Calculated properties

1. V9Co3InGa3 (space group Pm): DFT (PBE) magnetization M 0.0 Bohr magnetons per atom
2. CuNi2I6, two-dimensional (2D) nanosheet: DFT (r2SCAN) (remark: doubtful) magnetization M 0.5 Bohr magnetons per atom
3. Fe2CoPtNi8 (space group Amm2), -2.4% uniaxial strain along [001]: DFT (PBEsol) magnetization M 1.0 Bohr magnetons per atom
4. In2VCS (space group P-6m2): hybrid DFT (HSE06) magnetization M 0.2 Bohr magnetons per atom
5. Fe2GaP (space group P2_1), +4.5% biaxial strain in the (001) plane: DFT (PBEsol) magnetization M 0.5 Bohr magnetons per atom
6. CaFeGa9 (space group P6_3/mmc): DFT (PBE) magnetization M 0.0 Bohr magnetons per atom
7. CrNbTe4, two-dimensional (2D) nanosheet: hybrid DFT (HSE06) magnetization M 0.5 Bohr magnetons per atom
8. MnFe2 (space group Cmmm), +0.5% biaxial strain in the (001) plane: DFT (PBE) magnetization M 1.8 Bohr magnetons per atom
9. Ni, spins ferromagnetic: TPSS magnetization M 0.7 Bohr magnetons per atom [experiment: Ni (fcc, Fm-3m): saturation moment per atom 0.6 μB]
10. Y2Fe2O3S3 (space group P-4m2): PW91 magnetization M 0.5 Bohr magnetons per atom
11. CuAlCr4S8 (space group F-43m), +2% uniaxial strain along [111]: DFT (PBE) magnetization M 0.9 Bohr magnetons per atom
12. BiMn5Ni2O12 (space group Cm): DFT (r2SCAN) magnetization M 1.1 Bohr magnetons per atom
13. Ru3Co2Ni (space group P-3m1): PW91 magnetization M 0.5 Bohr magnetons per atom
14. Mn3Zn2Tl (space group P4/mmm): DFT (PBE) magnetization M 1.7 Bohr magnetons per atom
15. PtCo3Si4 (space group Amm2), +0.5% biaxial strain in the (010) plane: DFT (PBEsol) magnetization M 0.2 Bohr magnetons per atom
16. RbNdTe2 (space group R-3m): DFT (PBE) magnetization M 0.8 Bohr magnetons per atom
17. CuFeOS (space group P4/nmm): SCAN magnetization M 1.2 Bohr magnetons per atom
18. InMnNb2O8 (space group C2/c): DFT (r2SCAN) magnetization M 0.3 Bohr magnetons per atom
19. AuMnSb (space group I-4m2): DFT-LDA magnetization M 0.0 Bohr magnetons per atom
20. FePtB (space group Fmmm), on the lattice of FeCoB: PW91 magnetization M 0.5 Bohr magnetons per atom
21. K2OsCl4Br2 (space group Imm2), at 2 GPa: DFT (PBEsol) magnetization M 0.2 Bohr magnetons per atom
22. Co3Au3PdZn (space group P4mm): AM05 magnetization M 0.7 Bohr magnetons per atom
23. Li2FeCr3O8 (space group Cc): PBE+U magnetization M 0.1 Bohr magnetons per atom
24. FeTiSbO6 (space group P42nm): DFT (r2SCAN) magnetization M 0.0 Bohr magnetons per atom
25. ZnNi3O4 (space group R-3m), -1% biaxial strain in the (0001) plane: vdW-DF magnetization M 0.0 Bohr magnetons per atom
26. NiAu (space group R-3m): DFT (PBE) magnetization M 0.2 Bohr magnetons per atom
27. HfTiN2 (space group P-6m2), -2% biaxial strain in the (10-10) plane: DFT (PBEsol) magnetization M 0.1 Bohr magnetons per atom
28. NiCu (space group P-3m1), on the lattice of NiPt: DFT (PBE) magnetization M 0.3 Bohr magnetons per atom
29. half-Heusler CoMnSb: DFT (PBE) magnetization M 1.0 Bohr magnetons per atom [experiment: saturation moment per atom 1.33 μB (C1b)]
30. MgFeO2 (space group P4/mmm): DFT (r2SCAN) magnetization M 0.8 Bohr magnetons per atom
31. CuZrWO6 (space group P4_2nm), +2% biaxial strain in the (110) plane: DFT (PBE) (remark: doubtful) magnetization M 0.1 Bohr magnetons per atom
32. Fe2Co4PbSi (space group R-3m): DFT-LDA magnetization M 1.1 Bohr magnetons per atom